{"formula": "ScMgAuGa", "sg": "F-43m", "xc": "r²SCAN", "mean Bader effective charge QB of Sc [e]": 1.53, "mean Bader effective charge QB of Mg [e]": 1.59, "mean Bader effective charge QB of Au [e]": -1.99, "mean Bader effective charge QB of Ga [e]": -1.13}
{"formula": "orthorhombic AgTe₂", "sg": "Pnnm, No. 58", "xc": "r2SCAN+rVV10", "mean Bader effective charge QB of Ag [e]": 0.18, "mean Bader effective charge QB of Te [e]": -0.09}
{"formula": "trigonal NaCsSeCl₆", "sg": "P312, No. 149", "xc": "r2SCAN+rVV10", "magnitude of CQ(Cl) [MHz]": 43.9, "maximum chlorine nuclear quadrupole resonance (NQR) frequency [MHz]": 22.0}
{"formula": "tetragonal BiAg₂Pd₅", "sg": "I4/mmm, No. 139", "xc": "r²SCAN", "compression modulus [GPa]": 141}
{"formula": "monoclinic Cs₂GeW₃O₁₂", "sg": "C2, No. 5", "xc": "r²SCAN", "heat of formation [eV/atom]": -2.3}
{"formula": "orthorhombic SnAgTeSe₄", "sg": "Imma, No. 74", "xc": "r2SCAN+rVV10", "volume per atom [Å3/atom]": 27}
{"formula": "Mn2CoRu", "sg": "Imm2", "xc": "r²SCAN", "elastic stiffness C44 [GPa]": 26.5, "elastic stiffness C55 [GPa]": 124, "elastic stiffness C66 [GPa]": 143}
{"formula": "rhombohedral KMg₃C₄O₁₂", "sg": "R32, No. 155", "xc": "r²SCAN", "2p-projected local density of states at the Fermi level per eV per carbon atom": 0.003, "2p-projected local density of states at the Fermi level per eV per oxygen atom": 0.57}